First-principles data

| Crystal | Symmetry | Method | Isochoric specific heat at 298 K [J/(g K)] |
|---|---|---|---|
| MgKP | #129 | r²SCAN | 0.729 |
| C₄H₁₀N₂O₁₀Zn | #15 | r²SCAN+rVV10 | 0.922 |
| MnRbAs | #129 | r²SCAN+rVV10 | 0.335 |
| SnMgAg₂Se₄ | #121 | r²SCAN+rVV10 | 0.282 |
| Mn4SiO4(TeO3)Br2 | P21/m | r²SCAN+U+rVV10 | 0.458 |
| Li3Sr2C6O6N6F | P63/m | r²SCAN | 0.739 |
| AgYTe₂O₈ | #82 | r²SCAN | 0.402 |
| Cs2GaSb2 | Pnma | r²SCAN+rVV10 | 0.210 |
| Ga₂Zn₃Se₆ | #146 | r²SCAN | 0.321 |
| barysilite MnPb₈Si₆O₂₁ | - | r²SCAN+U | 0.297 |
| AlCuTeS | #24 | r²SCAN | 0.363 |
| Si(NH3)2F4·2NH3 | Cmce | r²SCAN+rVV10 | 1.41 |